Task: estimate the r²SCAN result for the cubic AuZn(0 0 1) surface (P213) (7.5 Å film).
Answer: surface energy 0.83 J/m2

Task: estimate the PBEsol result for the tetragonal YTaGe(1 0 0) surface (P4/nmm) (8.0 Å film).
Answer: surface energy 1.95 J/m2

Task: estimate the EAM (force field) result for the orthorhombic Ni6Cu5Al(0 0 1) surface (Immm) (16.0 Å film).
Answer: surface energy 1.70 J/m2

Q: What does PBEsol give for the rhombohedral W6Fe7(10-11) surface (R-3m) (4.0 Å film)?
A: The surface energy is 3.77 J/m2.

Task: estimate the PBEsol result for the rhombohedral KTiS2(11-20) surface (R3m) (5.3 Å film).
Answer: surface energy 0.44 J/m2

Task: estimate the r²SCAN result for the tetragonal V2Au3(1 1 0) surface (P4/nmm) (7.0 Å film) (remark: not the ground state; doubtful).
Answer: surface energy 1.08 J/m2

Task: estimate the r2SCAN+SOC result for the hexagonal AuZn5(10-10) surface (P-62m) (4.1 Å film) (remark: doubtful: it includes the strain energy of another functional's geometry).
Answer: surface energy 1.05 J/m2

Q: What does r²SCAN give for the trigonal LaScPd2Ga2(10-10) surface (P-3m1) (3.8 Å film)?
A: The surface energy is 1.53 J/m2.

Task: estimate the PET-MAD-S 1.6 (machine-learned potential) result for the tetragonal PdAl4Si(1 1 0) surface (I41/amd) (4.2 Å film).
Answer: surface energy 1.22 J/m2

Task: estimate the rev-vdW-DF2 result for the orthorhombic WTiSi2(1 0 0) surface (Pmn21) (7.9 Å film) (remark: doubtful: it includes the strain energy of another functional's geometry).
Answer: surface energy 2.16 J/m2

Task: estimate the HSE06 result for the rhombohedral MnCo3(0001) surface (R-3m) (9.9 Å film) (remark: doubtful: it includes the strain energy of another functional's geometry).
Answer: surface energy 1.74 J/m2

Task: estimate the HISS result for the monoclinic CuAlSeTe(0 1 0) surface (Cc) (4.1 Å film) (remark: doubtful: it includes the strain energy of another functional's geometry).
Answer: surface energy 0.35 J/m2

Task: estimate the LDA result for the orthorhombic PbHg4Se5(1 0 0) surface (Imm2) (8.8 Å film) (remark: doubtful: it includes the strain energy of another functional's geometry).
Answer: surface energy 0.36 J/m2

Q: What does PBEsol give for the rhombohedral La2PtAl(11-20) surface (R3m) (13.6 Å film)?
A: The surface energy is 1.17 J/m2.

Q: What does PET-OMAD-S (machine-learned potential) give for the monoclinic W2P3(1 0 0) surface (C2/m) (10.4 Å film)?
A: The surface energy is 1.15 J/m2.

Task: estimate the PBEsol result for the monoclinic Ag3Al(1 0 0) surface (C2/m) (6.0 Å film).
Answer: surface energy 1.22 J/m2

Task: estimate the r2SCAN+SOC result for the monoclinic Y2RhSn(1 0 0) surface (P21/m) (11.6 Å film) (remark: doubtful: it includes the strain energy of another functional's geometry).
Answer: surface energy 1.08 J/m2

Q: What does r²SCAN give for the tetragonal Y2ZrAs3(1 1 0) surface (I4/mmm) (8.4 Å film)?
A: The surface energy is 0.69 J/m2.

Q: What does HSE06 give for the (010) surface of La2NiAgZn (P21/m) (9.0 Å film) (remark: doubtful: it includes the strain energy of another functional's geometry)?
A: The surface energy is 0.94 J/m2.

Q: What does SCAN+rVV10 give for the tetragonal AgIn4(1 1 0) surface (I4/mmm) (4.6 Å film) (remark: doubtful: it includes the strain energy of another functional's geometry)?
A: The surface energy is 0.60 J/m2.

Q: What does r²SCAN give for the hexagonal Ca3Pd2Ga3Ge(10-10) surface (P-62m) (12.6 Å film)?
A: The surface energy is 0.98 J/m2.

Task: estimate the PBEsol result for the tetragonal CdHg4S2Se3(1 0 0) surface (I-4m2) (6.4 Å film).
Answer: surface energy 0.27 J/m2

Task: estimate the r²SCAN result for the monoclinic MoRu(1 0 0) surface (C2) (14.0 Å film).
Answer: surface energy 2.85 J/m2

Q: What does r2SCAN+D4 give for the tetragonal CsNaTe(1 0 0) surface (P4/nmm) (10.5 Å film) (remark: doubtful: it includes the strain energy of another functional's geometry)?
A: The surface energy is 0.31 J/m2.

Q: What does HISS give for the (010) surface of Co5NiGa6 (Cmmm) (12.0 Å film) (remark: doubtful: it includes the strain energy of another functional's geometry)?
A: The surface energy is 0.78 J/m2.

Task: estimate the PBEsol result for the (11-20) surface of Nb4GeC2Sb (P-6m2) (8.2 Å film).
Answer: surface energy 2.33 J/m2

Q: What does optPBE-vdW give for the hexagonal TaNiGa(11-20) surface (P-6m2) (8.2 Å film) (remark: doubtful: it includes the strain energy of another functional's geometry)?
A: The surface energy is 2.07 J/m2.

Task: estimate the r²SCAN result for the orthorhombic NpPt(0 1 0) surface (Cmcm) (5.1 Å film) (remark: doubtful: it includes the strain energy of another functional's geometry).
Answer: surface energy 0.97 J/m2

Q: What does HSE06 give for the (11-20) surface plane of rhombohedral BaTiF6 (barium hexafluorotitanate) (R-3m) (3.7 Å film)?
A: The surface energy is 0.23 J/m2.

Task: estimate the r²SCAN result for the monoclinic Ti3VC2N2(0 1 0) surface (Cm) (5.9 Å film).
Answer: surface energy 3.17 J/m2

Q: What does r²SCAN give for the orthorhombic Ti3PdAl2(1 0 0) surface (Cmmm) (5.7 Å film)?
A: The surface energy is 1.90 J/m2.

Q: What does r²SCAN give for the orthorhombic Y2PdAuAl4(0 1 0) surface (Amm2) (8.7 Å film)?
A: The surface energy is 1.52 J/m2.